Computed values

Co2P2Sr (I4/mmm), wavelength: 633, thickness: 10 by PBEsol, for the best-conducting or the mean polarisation (remark: above a zero of ε1 at 1.59 eV that is too damped to count) → energy of the first plasmon for the polarisation of highest conductivity or averaged over polarisations 15.91 eV
Li2RhSb (F-43m) by r²SCAN, for the best-conducting or the mean polarisation → energy of the first plasmon for the polarisation of highest conductivity or averaged over polarisations 3.08 eV
LiSn2 (P4/mmm), wavelength: 800, thickness: 10 by PBEsol, for the best-conducting or the mean polarisation → energy of the first plasmon for the polarisation of highest conductivity or averaged over polarisations 13.11 eV
RaBaCu4As4 (P4mm) by r²SCAN, for the best-conducting or the mean polarisation (remark: above a zero of ε1 at 1.97 eV that is too damped to count) → energy of the first plasmon for the polarisation of highest conductivity or averaged over polarisations 12.69 eV
Ca2BrF2 (P4mm) by r²SCAN, for the best-conducting or the mean polarisation → energy of the first plasmon for the polarisation of highest conductivity or averaged over polarisations 1.56 eV
Hf3CN2 (Immm), wavelength: 800, thickness: 10 by PBEsol, for the best-conducting or the mean polarisation (remark: above a zero of ε1 at 2.55 eV that is too damped to count) → energy of the first plasmon for the polarisation of highest conductivity or averaged over polarisations 18.38 eV
Ca2InPd2 (C2/c) by r²SCAN, for the best-conducting or the mean polarisation (remark: above a zero of ε1 at 3.92 eV that is too damped to count) → energy of the first plasmon for the polarisation of highest conductivity or averaged over polarisations 10.28 eV
B2Hf2HgTe (P-3m1) by r²SCAN+rVV10, for the best-conducting or the mean polarisation → energy of the first plasmon for the polarisation of highest conductivity or averaged over polarisations 18.48 eV